| Formula | Space group | System | Theory | Remark | Result |
|---|---|---|---|---|---|
| zinc-blende Ge0.5Si0.5 | F-43m | interstitial Cr atom (Cr_{i}) | r²SCAN with HSE06 band edges | a lower state may be missing; less sure for a partly filled d or f shell | transition level above valence band (+1/0) 0.93 eV; transition level below conduction band (+1/0) 0.17 eV |
| N on O's site in amorphous Ga-Zn oxide (Ga:Zn = 1:1) | - | at an O site originally bonded to Ga at 1.88 Å, Ga at 1.88 Å, Ga at 1.97 Å | r²SCAN | a learned potential made the glass; not checked against measurements, and a related check on crystals missed; one site in one model | transition level above valence band (+1/-1) 0.60 eV |
| rhombohedral YOF | R-3m | Y-site Mg (Mg_{Y}) | DD-RSH-CAM | the carriers may be the host's own; a charge may not be stable; the host's gap may be too wide; this method missed its lab check | transition level above valence band (+2/+1) 2.26 eV; transition level below conduction band (+2/+1) 6.26 eV |
| cubic Y2O3 | Ia-3 | interstitial Cu atom (Cu_{i}) | HSE06 | a lower state may be missing; the carriers may be the host's own; less sure for a partly filled d or f shell; the host's gap may be too narrow; this method missed its lab check | transition level above valence band (+2/+1) 1.34 eV; transition level below conduction band (+2/+1) 4.32 eV |
| ZrO2 | Pca21 | Y on Zr's site | HSE06 | the host's gap may be too narrow; not checked against measurements | transition level above valence band (+1/-1) 0.85 eV; transition level below conduction band (+1/-1) 4.68 eV |
| Ga atom inserted into amorphous SiBCN containing 8% H | - | averaged over cells with only the lowest-energy site of each counted | PBEsol on r²SCAN geometries | not checked against measurements; the glass is a bond-switching model; the guest binds to a flaw of the glass in some cells; a charge between them is left out, as it didn't stay on the guest | transition level above valence band (+3/+1) 0.05 eV |
| Cu_Te point defect in suspended monolayer 2H-MoTe2 | - | - | r²SCAN+rVV10 | such values missed their lab check | transition level above valence band (+1/0) 0.18 eV; transition level below conduction band (+1/0) 1.00 eV; transition level relative to the vacuum level (+1/0) -4.90 eV; transition level above valence band (0/-1) 0.83 eV; transition level below conduction band (0/-1) 0.34 eV; transition level relative to the vacuum level (0/-1) -4.25 eV |
| hexagonal La2O3 | - | La-site Rh (Rh_{La}) | HSE06 | less sure for a partly filled d or f shell; r2SCAN misplaces the host's 4f levels; the host's gap may be too narrow | transition level above valence band (-1/-2) 2.96 eV; transition level below conduction band (-1/-2) 2.32 eV; transition level above valence band (-2/-4) 4.16 eV; transition level below conduction band (-2/-4) 1.12 eV |
| O6 Pb2 Ti1 Zr1 | R3m | interstitial Cr atom (Cr_{i}) | r²SCAN with HSE06 band edges | a lower state may be missing; less sure for a partly filled d or f shell; an unsure finite-size correction; the host's gap is unsure | transition level above valence band (+6/+5) 0.32 eV; transition level below conduction band (+6/+5) 3.56 eV |
| Si interstitial inside the layer of free-standing monolayer 2H-WSe2 | - | - | r²SCAN+rVV10 + SOC | the same atoms are lower as another defect; such values missed their lab check | transition level above valence band (+1/0) -0.24 eV; transition level below conduction band (+1/0) 1.65 eV; transition level relative to the vacuum level (+1/0) -5.33 eV; transition level above valence band (0/-1) 1.79 eV; transition level below conduction band (0/-1) -0.38 eV; transition level relative to the vacuum level (0/-1) -3.30 eV |
| diamond (C) | - | complex formed by interstitial C and interstitial C (C_{i}–C_{i}), energetically preferred configuration in each charge state | DD-r²SCAN | - | transition level above valence band (0/-1) 4.88 eV; pressure coefficient of the transition level's height above the valence band (0/-1) 11 meV/GPa; pressure coefficient of the transition level's depth below the conduction band (0/-1) -6 meV/GPa |
| Ga1 In1 O4 Zn1 | P2/m | complex formed by an interstitial H atom and a Zn antisite on the Ga site (H_{i}–Zn_{Ga}), ordered cations, ground-state configuration in each charge state | HSE06 | not checked against measurements | transition level above valence band (+1/0) 0.16 eV; pressure coefficient of the transition level's height above the valence band (+1/0) -19 meV/GPa; pressure coefficient of the transition level's depth below the conduction band (+1/0) 42 meV/GPa |
| vacancy of Se beside a vacancy of Se across the layer in free-standing monolayer 2H-MoSe2 | - | - | r²SCAN+rVV10 | such values missed their lab check | transition level above valence band (0/-1) 1.30 eV; transition level below conduction band (0/-1) 0.27 eV; transition level relative to the vacuum level (0/-1) -4.28 eV |
| O interstitial in 1:4:1 (In:Ga:Zn) amorphous In-Ga-Zn oxide | - | average over sites | HSE06 | a learned potential made the glass; not checked against measurements, and a related check on crystals missed | transition level above valence band (0/-2) 1.68 eV |
| c-In2O3 | - | complex formed by O-site N and O-site N (N_{O}–N_{O}), energetically preferred configuration in each charge state | r²SCAN | one charge would lose its carrier to a band; not checked against measurements | transition level above valence band (+2/+1) 1.78 eV; pressure coefficient of the transition level's height above the valence band (+2/+1) -22 meV/GPa; pressure coefficient of the transition level's depth below the conduction band (+2/+1) 56 meV/GPa |
| Si on P's site in free-standing monolayer phosphorene | - | - | rev-vdW-DF2 | depends on the cell's size; such values missed their lab check | transition level above valence band (+1/0) -0.20 eV; transition level below conduction band (+1/0) 0.98 eV; transition level relative to the vacuum level (+1/0) -5.36 eV |